Calculated properties

Cleavage along a (111) plane doped with Ti at Cu sites in copper (Fm-3m) (1 Ti per 4 primitive in-plane unit cells (planar density 4.52 × 10¹⁴ cm⁻²), electrically neutral cell, fracture plane between layers initially 2.06 Å apart) was studied in r2SCAN+rVV10 on r2SCAN geometries (remark: not checked against measurements), where its change in unrelaxed cleavage energy per Ti atom with respect to the pristine crystal equals -0.06 eV, its σ_max of the rigid traction–separation curve (estimated at the r²SCAN peak position) equals 23.9 GPa and its relative change in maximum cleavage stress with respect to the pristine crystal, estimated at the separation where the r²SCAN traction peaks equals -0.8 %.